DFT results

orthorhombic titanium nickel zinc germanide TiNi₄Zn₂Ge (No. 71) | optB88-vdW (remark: doubtful: it includes the strain energy of another functional's geometry) | energy difference ΔE with respect to the P4/mmm arrangement having 100% dissimilar-atom pairs -13.84 meV atom⁻¹
MgTiRh4Zn2 (P4/mmm), P4/mmm order with 67% unlike pairs | PET-OMat-S (machine-learned potential) | energy difference ΔE with respect to the P4/mmm arrangement having 100% dissimilar-atom pairs 0.973 meV atom⁻¹
tetragonal Ru₂CoNiAl₄ intermetallic (No. 123), P4/mmm-ordered, unlike-pair fraction 33% | RPA@r2SCAN | energy difference ΔE with respect to the P4/mmm arrangement having 100% dissimilar-atom pairs 29.43 meV atom⁻¹
tetragonal ordered NbCo₂Al₀.₅Ga₀.₅ (No. 123), P4/mmm-ordered, unlike-pair fraction 33% | r2SCAN (remark: doubtful: a missing or small moment may come from starting with too little spin, or none) | energy difference ΔE with respect to the P4/mmm arrangement having 100% dissimilar-atom pairs 224.3 meV atom⁻¹
tetragonal strontium copper gold arsenide Sr₄CuAuAs₂ (No. 123), P4/mmm-ordered, unlike-pair fraction 67% | HSE06 (remark: doubtful: it includes the strain energy of another functional's geometry) | energy difference ΔE with respect to the P4/mmm arrangement having 100% dissimilar-atom pairs 84.26 meV atom⁻¹
tetragonal titanium rhodium zinc germanide TiRh₄Zn₂Ge (No. 123), P4/mmm-ordered, unlike-pair fraction 33% | HISS (remark: doubtful: it includes the strain energy of another functional's geometry) | energy difference ΔE with respect to the P4/mmm arrangement having 100% dissimilar-atom pairs -31.92 meV atom⁻¹
tetragonal ordered Hf₀.₅Ti₀.₅Ir₂Zn (No. 119) | optB88-vdW (remark: doubtful: it includes the strain energy of another functional's geometry) | energy difference ΔE with respect to the P4/mmm arrangement having 100% dissimilar-atom pairs 81.09 meV atom⁻¹
tetragonal MgMnRu₄Ga₂ intermetallic (No. 123), P4/mmm-ordered, unlike-pair fraction 33% | r2SCAN (remark: doubtful: it includes the strain energy of another functional's geometry) | energy difference ΔE with respect to the P4/mmm arrangement having 100% dissimilar-atom pairs 43.88 meV atom⁻¹